| crystal | space group | system | method | remark | result |
|---|---|---|---|---|---|
| MgZn3Te4 | Pmm2 | Cd substituting for Zn (site 2 of 2), 1 in 12 | r²SCAN | - | substitution energy 0.05 eV |
| indium gallium aluminum selenide InGaAl2Se6 | R3 | - | PBEsol | - | energy of formation -0.62 eV per atom |
| zirconium titanium tin sulfide ZrTiSn2S8 | P2 | two-dimensional crystal, 1 layer | PBE+D3(BJ) | - | energy of formation -0.88 eV per atom |
| intermetallic Li3Ag | Fm-3m | (110) facet, 11.3 Å film | PBEsol | - | mean distance to the nearest neighbour 2.703 Å; distance between the film's outermost nuclei 9.322 Å; shortest distance between two atoms 2.618 Å |
| intermetallic TiCu2 | - | (001)-oriented slab, about 9 Å thick (on the ordered crystal's own axes), with Co for the outermost Cu | optB88-vdW | - | work function 4.11 eV |
| intermetallic TiAu | - | (110)-oriented slab, about 7 Å thick, with Cu for the outermost Au | PBEsol | - | mean distance to the nearest neighbour 2.602 Å; height between the outermost atoms 5.499 Å; distance from a replaced site to the nearest atom of the rest of the film 2.536 Å |
| hafnium orthosilicate (HfSiO4) | Cmmm | neutral point defect v_O (next to 1 Hf and 2 Si), 24-atom cell, from the pure elements | MACE-MPA-0 (machine-learned potential) | - | defect formation energy 5.56 eV |
| Sb4Se3Te3 | Cm | two-dimensional crystal, 2 layers | rev-vdW-DF2 | doubtful | electron affinity 4.96 eV |
| SiGe | Pmma | (001) facet, 22.2 Å film, hydrogen-capped | HSEsol | - | ionization potential 4.92 eV |
| germanium(IV) nitride (Ge3N4) | P31c | neutral point defect v_N (site 1 of 4), 28-atom cell | PBE | - | computed widest gap near the Fermi level 0.568 eV; computed gap between filled and empty levels 0.000 eV |
| PbSiCSn | Pmm2 | two-dimensional crystal, 2 layers | rev-vdW-DF2 | - | mean distance to the nearest neighbour 2.212 Å; height between the outermost atoms 13.35 Å; mean spacing of the layers 8.552 Å |
| HfSeTe | P3m1 | sheet, 1 layer | PBE+D3(BJ) | - | cleavage energy 0.46 J/m² |